r2SCAN meta-GGA gives triclinic sodium lanthanum sulfate (P-1) a frequency of the strongest IR mode of 1162 cm-1, an intensity of the strongest infrared line of 1370 km/mol, an infrared intensity sum of 7543 km/mol and a highest LO frequency of the IR-active modes of 1253 cm-1.
PBEsol+U gives monoclinic RhAgF6 (P21/c) a frequency of the strongest IR mode of 607 cm-1, an intensity of the strongest infrared line of 481 km/mol, an infrared intensity sum of 2037 km/mol and a highest LO frequency of the IR-active modes of 659 cm-1.
r2SCAN meta-GGA predicts that Zr3Ni4Sb2As2 (I-42m) has a frequency of the strongest IR mode of 243 cm-1, an intensity of the strongest infrared line of 592 km/mol, an infrared intensity sum of 2332 km/mol and a highest LO frequency of the IR-active modes of 268 cm-1.
r2SCAN meta-GGA gives orthorhombic VLaCa2N4 (Pmn21) a frequency of the strongest IR mode of 596 cm-1, an intensity of the strongest infrared line of 3169 km/mol, an infrared intensity sum of 10408 km/mol and a highest LO frequency of the IR-active modes of 810 cm-1.
r²SCAN+rVV10 and r²SCAN gives defect chalcopyrite In2HgTe4 (I-4) a frequency of the strongest IR mode of 160 cm-1, an intensity of the strongest infrared line of 320 km/mol, an infrared intensity sum of 953 km/mol and a highest LO frequency of the IR-active modes of 184 cm-1.
r2SCAN meta-GGA predicts that monoclinic BaI2·2H2O (C2/c) has a frequency of the strongest IR mode of 3560 cm-1, an intensity of the strongest infrared line of 1917 km/mol, an infrared intensity sum of 6185 km/mol and a highest LO frequency of the IR-active modes of 3584 cm-1.
r²SCAN+U+rVV10 and HSE06 gives monoclinic potassium hexachlorotungstate(IV) (C2/m) a frequency of the strongest IR mode of 315 cm-1, an intensity of the strongest infrared line of 246 km/mol, an infrared intensity sum of 1108 km/mol and a highest LO frequency of the IR-active modes of 344 cm-1.
r2SCAN meta-GGA predicts that monoclinic Ca5B3O9F (Cm) has a frequency of the strongest IR mode of 1257 cm-1, an intensity of the strongest infrared line of 3522 km/mol, an infrared intensity sum of 12328 km/mol and a highest LO frequency of the IR-active modes of 1373 cm-1.